First-principles data

Formula & Symmetry & System & Theory & Calculated band gap [eV] \\
\hline
BaNa$_2$GeO$_4$ & #121 & - & HSE06 & 5.3 \\
(CH3NH3)2HgBr4 & Cmce & - & HSE06+D3 & 2.6 \\
Ag$_3$AsSe$_4$ & #31 & spin-unpolarized & r²SCAN+rVV10 & 0.3 \\
LiKSi$_2$O$_5$ & #4 & - & HSE06 & 6.6 \\